Calculations on cesium lanthanum tin bromide (CsLaSn$_2$Br$_8$) (space group P$\bar{1}$) with r²SCAN+rVV10 yield a mean Bader charge on cesium atoms of 0.86 e, a mean Bader charge on lanthanum atoms of 2.02 e, a mean Bader charge on tin atoms of 1.19 e and a mean Bader charge on bromine atoms of -0.66 e.

Calculations on ordered In$_{0.5}$Al$_{0.5}$N (space group Pmc2$_1$) with DFT-r2SCAN yield a mean Bader charge on indium atoms of 1.54 e, a mean Bader charge on aluminum atoms of 2.48 e and a mean Bader charge on nitrogen atoms of -2.01 e.

With DFT-r2SCAN, we obtain for yttrium nickel phosphide (YNi$_5$P$_3$) (space group Cmcm) a mean Bader charge on yttrium atoms of 1.78 e, a mean Bader charge on nickel atoms of 0.04 e and a mean Bader charge on phosphorus atoms of -0.66 e.

Calculations on EuP5O14 (space group No. 14) with DFT-r2SCAN yield a mean Bader charge on europium atoms of 2.36 e, a mean Bader charge on phosphorus atoms of 3.88 e and a mean Bader charge on oxygen atoms of -1.56 e.

Calculations on copper(I) sulfide (space group Pn$\bar{3}$m) with DFT-r2SCAN yield a mean Bader charge on copper atoms of 0.41 e and a mean Bader charge on sulfur atoms of -0.82 e.

With DFT-r2SCAN, we obtain for calcium copper phosphide (CaCu$_2$P$_2$) (space group I4/mmm) a mean Bader charge on calcium atoms of 1.42 e, a mean Bader charge on copper atoms of 0.17 e and a mean Bader charge on phosphorus atoms of -0.88 e.

With r²SCAN+rVV10, we obtain for bismuth manganese telluride (Bi$_6$MnTe$_{10}$) (space group R$\bar{3}$m) a mean Bader charge on bismuth atoms of 0.77 e, a mean Bader charge on manganese atoms of 1.01 e and a mean Bader charge on tellurium atoms of -0.56 e.

With r²SCAN+rVV10, we obtain for Cs$_2$SiTe$_2$S (space group C2/m) a mean Bader charge on cesium atoms of 0.79 e, a mean Bader charge on silicon atoms of 1.69 e, a mean Bader charge on tellurium atoms of -0.93 e and a mean Bader charge on sulfur atoms of -1.42 e.

Calculations on intermetallic Sr$_2$PtAl (space group Amm2) with DFT-r2SCAN yield a mean Bader charge on strontium atoms of 1.29 e, a mean Bader charge on platinum atoms of -2.74 e and a mean Bader charge on aluminum atoms of 0.17 e.

Calculations on IrPdSn2 (space group Pmc21) with DFT-r2SCAN yield a mean Bader charge on iridium atoms of -0.94 e, a mean Bader charge on palladium atoms of -0.58 e and a mean Bader charge on tin atoms of 0.76 e.

With DFT-r2SCAN, we obtain for intermetallic NiPd$_3$Zn$_4$ (space group I4/mmm) a mean Bader charge on nickel atoms of -0.15 e, a mean Bader charge on palladium atoms of -0.51 e and a mean Bader charge on zinc atoms of 0.42 e.

Calculations on Mg2Cr2O7 (space group C2/m) with r²SCAN+U yield a mean Bader charge on magnesium atoms of 1.77 e, a mean Bader charge on chromium atoms of 2.16 e and a mean Bader charge on oxygen atoms of -1.12 e.

With r²SCAN+rVV10, we obtain for cesium lanthanum gallium chloride (Cs$_2$LaGaCl$_6$) (space group Fm$\bar{3}$m) a mean Bader charge on cesium atoms of 0.90 e, a mean Bader charge on lanthanum atoms of 2.07 e, a mean Bader charge on gallium atoms of 0.76 e and a mean Bader charge on chlorine atoms of -0.77 e.

With DFT-r2SCAN, we obtain for calcium cobalt tin carbide (Ca$_2$Co$_2$Sn$_2$C) (space group C2/m) a mean Bader charge on calcium atoms of 1.41 e, a mean Bader charge on cobalt atoms of -0.27 e, a mean Bader charge on tin atoms of -0.57 e and a mean Bader charge on carbon atoms of -1.14 e.

Calculations on BaSrIn2 (space group Pmm2) with DFT-r2SCAN yield a mean Bader charge on barium atoms of 1.07 e, a mean Bader charge on strontium atoms of 1.28 e and a mean Bader charge on indium atoms of -1.17 e.

With r²SCAN+rVV10, we obtain for CsMnUS3 (space group Cmcm) a mean Bader charge on cesium atoms of 0.81 e, a mean Bader charge on manganese atoms of 1.02 e, a mean Bader charge on uranium atoms of 1.94 e and a mean Bader charge on sulfur atoms of -1.26 e.